DFT results

- reaction Mo(CH2CHCH2)Cp(CO)2(g) + 9 O2(g) → Mo(s) + 10 CO2(g) + 5 H2(g): ωB97M-V with measured sublimation enthalpies (remark: this method missed its lab check) 298 K reaction enthalpy -38.75 eV
- reaction Ru(dmbd)(CO)3(g) + 6 (CH3)2NNH2(g) → Ru(s) + 6 CH3NCH2(g) + 6 HCN(g) + 3 CO(g) + 11 H2(g), dmbd: 2,3-dimethylbutadiene: CCSD(T) with measured sublimation enthalpies 298 K reaction enthalpy 9.40 eV
- reaction IrCp(CO)2(g) + 23/4 O2(g) → Ir(s) + 5 CO2(g) + 2 CO(g) + H2(g) + 3/2 H2O(g): CCSD(T) with measured sublimation enthalpies 298 K reaction enthalpy -24.74 eV
- reaction Rh(EtCp)(chd)(g) + 35/2 H2(g) → Rh(s) + 13 CH4(g), chd: 1,3-cyclohexadiene: ωB97M(2) with measured sublimation enthalpies (remark: the same calculation in ωB97M-V missed its lab check) 298 K reaction enthalpy -12.22 eV